crystal; symmetry; theory; result
GaNbV4; Cmmm, orthorhombic; r2SCAN + SOC; "magnetic anisotropy constant 0.043 MJ/m³; magnetic anisotropy energy 0.0059 meV per magnetic atom"
Ba3Ir4Si16; I4/mmm; r²SCAN; "field gradient Vzz (Ir) -9.60 ×10²¹ V/m²; field gradient's asymmetry (Ir) 0.34; quadrupole coupling size (Ir) 189 MHz; highest NQR line (Ir) 96.4 MHz"